DFT results

## O vacancy with 2 N in place of 2 O beside it near the interface of orthorhombic HfO2(100) on amorphous SiO2, 0.7 Å from interface 1, on the orthorhombic HfO2 side
TASK results
remark: one site in one model; shallow levels aren't counted; involves a charge at which two N have bonded as N2 or its anion; the defect moves or rebonds away from this site; includes a wider rearrangement of the stack; its depth differs with its charge
q_stable at EF = E_VBM of orthorhombic HfO2: 6 e
most stable charge state for EF at the conduction band minimum of orthorhombic HfO2: -2 e